{"formula": "Ni2Si", "sg": "Pnma", "case": "Cr_i diffusion, b is the shortest and c the longest lattice vector", "xc": "r2SCAN", "QB(Cr, TS) from Bader charge analysis [e]": 0.60, "m_Cr at the TS [μ_B]": 2.29, "saddle-point relaxation volume [Å3]": 21.8, "nearest chromium-nickel distance at the transition state [Å]": 2.13, "nearest chromium-silicon distance at the transition state [Å]": 2.19}
{"formula": "Rh", "sg": "Fm-3m", "case": "(111) cleavage with Cr replacing Rh atoms at the fracture plane, Cr coverage 4.0 atoms nm⁻² or 1 per 4 primitive 1×1 cells, no net cell charge, cleavage through a 2.19 Å interlayer gap, Cr on the relaxed free surface after separation", "xc": "r2SCAN", "remark": "r2SCAN probably overstates the clean faces' magnetism", "net Bader charge of chromium [e]": 0.90, "shortest chromium-rhodium distance [Å]": 2.687, "height h_Cr above the highest host surface atom [Å]": 0.04, "magnetic moment on the Cr atom [μ_B]": 3.07}